DFT results

formula	space group	case	theory	remark	work function Φ [eV]	experimental value
W-Nb compound WNb	Cmmm	(0 1 0)-oriented surface, 18.2 Å slab	r2SCAN	-	4.7	-
Ru-Co-Pt-Al compound Ru$_2$CoPtAl$_4$	P4/mmm	(1 1 0)-oriented surface, 6.3 Å slab	r2SCAN	-	4.8	-
(10$\bar{1}$0) delafossite CuInO$_2$ surface	R$\bar{3}$m	5.8 Å slab	revPBE+D3(BJ)	-	5.5	-
Sb$_2$S$_3$	-	I substitutional on S (6-fold site) in a sheet, -0.5% in-plane biaxial strain, 8.33% I doping	HSEsol	-	4.8	-
Pt-Pd-Zn compound PtPdZn$_2$	Cmcm	(0 1 0)-oriented surface, 8.1 Å slab	PBEsol	-	4.7	-
La-In compound La$_3$In	-	(111)-cut slab, ~9 Å thick, outermost In replaced by Mg	PBE	-	3.0	-
InTe	-	Zn substituting for In in a sheet, 1 in 18	PBEsol	-	5.2	-
B19 TiPt	Pmma	(100) surface, 9.1 Å film	PBEsol	doubtful: the cells may differ in a second way, such as a distortion that only some of them made, so their differences needn't come from the stated change	4.5	-
Ti$_2$WSe$_3$Te$_3$	-	2D form	r2SCAN	doubtful	5.0	-
vanadium boride (V$_3$B$_4$)	Immm	(1 0 0)-oriented surface, 4.4 Å slab	LDA	-	5.1	-
tantalum nickel selenide (Ta$_2$NiSe$_5$)	Cmcm	2D form, number of layers: 1	PBE+D3(BJ)	-	4.9	-
CaCd3	-	(111) film, about 13 Å thick, with La for the outermost Ca	PBEsol	-	3.0	-
(1 1 1) L12 LaPd$_3$ surface	-	7.3 Å slab	r2SCAN	-	3.5	-
Li-Al compound LiAl$_3$	I4/mmm	(1 0 0)-oriented surface, 10.1 Å slab	PW91	-	4.1	-
tantalum tin sulfide (TaSnS$_4$)	P2/m	2D form, 3-layer slab	PBE+D3(BJ)	-	5.5	-
(0001) C40 TaSi$_2$ surface	P6$_4$22	8.8 Å slab	r2SCAN	-	4.2	TaSi2 (P6222): work function = 4.71 eV (298 K)
La-Pd-Zn compound LaPd$_2$Zn	P6$_3$/mmc	(10$\bar{1}$0)-oriented surface, 3.8 Å slab	r2SCAN	-	3.2	-
cadmium nickel titanium telluride (CdNiTiTe$_4$)	-	2D form	LDA	doubtful	4.8	-
barium silver arsenide (BaAg$_2$As$_2$)	I4/mmm	(1 0 0)-oriented surface, 4.5 Å slab	PBEsol	doubtful	3.0	-
TiTaSi2	Immm	(010) surface, 4.5 Å film	PBE	-	3.8	-
(0 0 1) ordered PtGe$_{0.5}$Si$_{0.5}$ surface	P2$_1$/c	3.7 Å slab	PBEsol	-	4.9	-
β-MoB	Cmcm	(001) surface, 4.6 Å film	PW91	-	4.1	-
yttrium bromide (YBr)	P$\bar{3}$m1	2D form, number of layers: 1	LDA	-	4.7	-
Mg-Au compound Mg$_3$Au	P6$_3$/mmc	(0001)-oriented surface, 17.1 Å slab	rSCAN	-	3.4	-
tungsten ruthenium nitride (WRuN)	P4/nmm	(1 0 0)-oriented surface, 4.2 Å slab	PBE+rVV10L	-	4.7	-
(0 0 1) CrB-type CaSi surface	-	3.9 Å slab	PBE	-	2.8	-
vanadium tantalum carbide (VTaC$_2$)	R$\bar{3}$m	(10$\bar{1}$0)-oriented surface, 4.4 Å slab	LDA	-	4.0	-
La2Co2O3Se2	I4/mmm	(100) surface, 4.0 Å film	PBEsol	not the ground state	4.4	-
titanium tantalum carbide (TiTaC$_2$)	R$\bar{3}$m	(11$\bar{2}$0)-oriented surface, 4.6 Å slab	PBE	-	4.1	-
rammelsbergite (NiAs$_2$)	Pnnm	(0 1 0)-oriented surface, 11.5 Å slab	LDA	-	5.1	-
ordered FeS$_{0.5}$Se$_{0.5}$	P2$_1$/m	2D form, 2-layer slab	r2SCAN+rVV10	doubtful	4.8	-
tantalum carbide (TaC)	-	(110)-cut slab, ~8 Å thick, outermost Ta replaced by W	rSCAN	-	4.8	-